Simulation summary

| compound | case | method | nearest-neighbour Bi–N distance, charge state +4 [Å] | off-center displacement of Bi (charge state +4) [Å] | nearest-neighbour Bi–N distance, charge state 0 [Å] | off-center displacement of Bi (charge state 0) [Å] | nearest-neighbour Bi–N distance, charge state -2 [Å] | off-center displacement of Bi (charge state -2) [Å] |
|---|---|---|---|---|---|---|---|---|
| anosovite-type Ta₃N₅ | Bi at the Ta position, Wyckoff position 4c, coordinated by 6 N at an average distance of 2.08 Å | HSE | 2.12 | 0.71 | 2.09 | 0.09 | 2.17 | 0.09 |